{"compound": "CaAl2Sb2O7", "space_group": "R-3c", "method": "HSE06", "formation energy [eV/atom]": -2.38}
{"compound": "WGd₆O₁₂", "space_group": "R-3, rhombohedral", "method": "r2SCAN", "largest atomic moment [μB]": 6.83, "magnetisation [T]": 0.00, "lead of parallel spins over the best other order [meV per magnetic atom]": -5}
{"compound": "Al₃LuC₃", "space_group": "P6₃/mmc, hexagonal", "method": "r2SCAN", "volume [Å³/atom]": 12.1}
{"compound": "Ta₆Ca₄O₁₉", "space_group": "I23, cubic", "method": "DD-r2SCANH with spin-orbit coupling", "computed band gap [eV]": 5.42}